DFT results

At the HSE06-D3(BJ)//r2SCAN+rVV10 level, the etch step Cl2(g) → Cl (on 1 O) + Cl (on 1 Zn) (Cl2 breaking its Cl-Cl bond) on unterminated a-InGaZnO₄ slab (simulation cell of 1.16 nm²) (remark: not checked against measurements; one patch of a glass that a learned potential made) shows an adsorption energy before reaction (negative if bound) of -0.62 eV and a reaction energy (from the separated reactants to the product) of -1.09 eV.
According to RPBE//r2SCAN+rVV10, the reaction Si2H6(g) → Si2H5* + H* (dissociative adsorption) at the two atoms of one dimer (bare Si and bare Si) on clean 2×1-reconstructed Si(001) surface with one Ge atom at the nearest like surface site to which the reaction site is not bonded (A = 2.36 nm² per surface cell) (remark: not checked against measurements) has an adsorption energy before reaction (negative if bound) of 0.13 eV and a reaction energy (from the separated reactants to the product) of -1.57 eV.
At the r2SCAN+rVV10 level, the reaction O-SiMe2(NMe2)* + H2O → O-SiMe2(OH)* + HNMe2 (co-reactant's ligand exchange; following O-H* + SiMe2(NMe2)2 → O-SiMe2(NMe2)* + HNMe2; the grafted Si is bonded to one O of the surface) on hydroxylated m-HfO₂(-111) with 2.3 terminal and 2.3 bridging OH groups per nm² (A = 1.31 nm² per surface cell) (remark: not checked against measurements) shows an adsorption energy before reaction (negative if bound) of -1.31 eV, a reaction energy (from the separated reactants to the separated products) of 0.39 eV, a reaction energy (from the separated reactants to the separated products, at the best site found) of -0.61 eV, a reaction energy (from the separated reactants to the adsorbed products, before desorption) of -1.12 eV and a desorption energy of the gaseous product of 1.51 eV.
At the r2SCAN+rVV10 level, the ligand transfer F* + BCl3 → Cl* + BFCl2, which hands Cl to a top Ga atom (originally bonded to 5 F) on GaF3(01-12) at its fivefold site (2.01 nm² cell) (remark: not checked against measurements) shows an adsorption energy before reaction (negative if bound) of -1.16 eV and a reaction energy (from the separated reactants to the adsorbed products, before desorption) of -1.08 eV.
According to r2SCAN+rVV10, the reaction O-SiMe3* + H2O → O-H* + SiMe3(OH) (inhibitor's displacement; following O-H* + SiMe3(NMe2) → O-SiMe3* + HNMe2; the grafted Si is bonded to one O of the surface) on hydroxylated α-Al2O3(0001), with 15.3 bridging OH per nm² (1.37 nm² cell) (remark: not checked against measurements) has an adsorption energy before reaction (negative if bound) of -0.67 eV and a reaction energy (from the separated reactants to the separated products, at the best site found) of 0.07 eV.
According to rev-vdW-DF2//r2SCAN+rVV10, the etch step (*O)3GeF + HF(g) → (*O)2GeF2 + *OH (HF breaking the Ge-O back bond; Ge in place of the reacting Si atom) on α-cristobalite SiO₂ cut along the (101) plane and hydroxylated to 4.9 Q³ Si–OH groups per nm² (simulation cell of 1.63 nm²) (remark: not checked against measurements) has an adsorption energy before reaction (negative if bound) of -0.62 eV, a reaction energy (from the separated reactants to the product) of -0.17 eV and a reaction energy (from the separated reactants to the product, at the best site found) of -0.24 eV.
At the HSE06-D3(BJ)//r2SCAN+rVV10 level, the reaction OH* + CF3COOH → O2CCF3* + H2O (surface group's replacement) on hydroxylated β-Ga₂O₃(010) with 5.8 terminal and 5.8 bridging OH/nm² (A = 1.37 nm² per surface cell) (remark: not checked against measurements) shows an adsorption energy before reaction (negative if bound) of -1.02 eV, a reaction energy (from the separated reactants to the separated products) of -0.53 eV, a reaction energy (from the separated reactants to the separated products, at the best site found) of -0.61 eV, a reaction energy (from the separated reactants to the adsorbed products, before desorption) of -1.32 eV and a desorption energy of the gaseous product of 0.79 eV.
At the rev-vdW-DF2//r2SCAN+rVV10 level, the etch step (*N)2(*NH)SiF + HCl(g) → (*N)2SiClF···*NH2 (HCl adding across the Si-N back bond (to *NH)) on β-Si3N4(0001) with 6.0 F and 6.0 NH per nm² (1.50 nm² cell) (remark: not checked against measurements) shows an adsorption energy before reaction (negative if bound) of -0.23 eV and a reaction energy (from the separated reactants to the product) of 0.76 eV.
According to rev-vdW-DF2//r2SCAN+rVV10, the reaction GeCl2(g) → GeCl2* (addition to dangling bonds; the Ge atom bridges the two sites) at the two atoms of the upper terrace's last dimer (bare Si and bare Si) on otherwise H-covered Si(001)-2×1 with rebonded SB steps (4.73 nm² cell) (remark: not checked against measurements; one of the step's bonds has already formed) has an adsorption energy before reaction (negative if bound) of -1.29 eV.
According to rev-vdW-DF2//r2SCAN+rVV10, the reaction AsH3(g) → AsH2* + H* (dissociative adsorption) at the two atoms of one dimer (bare Si and bare Si) on clean 2×1-reconstructed Si(001) surface with one As atom at the nearest like surface site to which the reaction site is not bonded (A = 2.36 nm² per surface cell) (remark: not checked against measurements; the adsorbed state is at another site) has an adsorption energy before reaction (negative if bound) of -0.87 eV.
According to r2SCAN+rVV10, the reaction O-H* + ZrCp(NMe2)3 → O-Zr(C5H5)(NMe2)2* + HNMe2 (first ligand exchange) on hydroxylated (0001) slab of hexagonal La₂O₃ bearing 10.0 OH per square nanometer of surface (A = 1.20 nm² per surface cell) (remark: not checked against measurements) has an adsorption energy before reaction (negative if bound) of -1.44 eV, a reaction energy (from the separated reactants to the separated products) of -1.36 eV, a reaction energy (from the separated reactants to the separated products, at the best site found) of -1.93 eV, a reaction energy (from the separated reactants to the adsorbed products, before desorption) of -1.89 eV and a desorption energy of the gaseous product of 0.54 eV.
At the r2SCAN+rVV10 level, the etch step SF4(g) → F (on 1 Mg) + SF3 (on 2 Mg and 1 O) (SF4 breaking its S-F bond) on uncovered MgO (100) crystal face (simulation cell of 1.41 nm²) (remark: not checked against measurements; the path starts from an adduct) shows an adsorption energy before reaction (negative if bound) of -1.48 eV.
At the r2SCAN+rVV10 level, the reaction SiMe3(NMe2) → SiMe3* + NMe2* (dissociative adsorption) on bare m-ZrO₂(-111) (A = 1.33 nm² per surface cell) (remark: not checked against measurements) shows an adsorption energy before reaction (negative if bound) of -1.34 eV, a reaction energy (from the separated reactants to the product) of -0.98 eV and a reaction energy (from the separated reactants to the product, at the best site found) of -1.82 eV.
At the RPBE//r2SCAN+rVV10 level, the reaction Hf(NMe2)4 → Hf(NMe2)3* + NMe2* (dissociative adsorption) on GaN(10-10) surface, no adsorbates or surface termination groups (A = 0.99 nm² per surface cell) (remark: not checked against measurements) shows an adsorption energy before reaction (negative if bound) of -1.37 eV and a reaction energy (from the separated reactants to the product, at the best site found) of -1.26 eV.
At the HSE06-D3(BJ)//r2SCAN+rVV10 level, the reaction SiH4(g) + Cl* → SiH3* + HCl(g) (exchange with a surface group; the two bonds swap partners) at a surface Ge atom on Cl/Ge(001)-(2×1) (A = 2.56 nm² per surface cell) (remark: not checked against measurements) shows an adsorption energy before reaction (negative if bound) of -0.17 eV, a reaction energy (from the separated reactants to the separated products) of 0.03 eV, a reaction energy (from the separated reactants to the adsorbed products, before desorption) of -0.09 eV and a desorption energy of the gaseous product of 0.13 eV.
According to ωB97M-V//r2SCAN+rVV10, the reaction H(g) + H* → H2(g) (abstraction by a radical) at a surface Si atom on H-covered Si(001)-2×1, with one C atom just under the site (2.36 nm² cell) (remark: not checked against measurements) has an adsorption energy before reaction (negative if bound) of 0.07 eV, a reaction energy (from the separated reactants to the separated products) of -0.89 eV, a reaction energy (from the separated reactants to the adsorbed products, before desorption) of -0.94 eV and a desorption energy of the gaseous product of 0.05 eV.
According to r2SCAN+rVV10, the reaction AsH3(g) → AsH2* + H* (dissociative adsorption) at the two atoms of one dimer (bare Si and bare Si) on clean Si₀.₇₅Ge₀.₂₅(001)-(2×1) strained to Si (−1.0%) (A = 2.36 nm² per surface cell) (remark: not checked against measurements; one random arrangement of the alloy) has an adsorption energy before reaction (negative if bound) of -1.00 eV and a reaction energy (from the separated reactants to the product) of -2.45 eV.
At the RPBE//r2SCAN+rVV10 level, the reaction MoO2Cl2 → MoOCl2* + O* (dissociative adsorption) on clean (0001) surface of Co (A = 0.84 nm² per surface cell) (remark: not checked against measurements) shows an adsorption energy before reaction (negative if bound) of -0.14 eV and a reaction energy (from the separated reactants to the product, at the best site found) of -0.13 eV.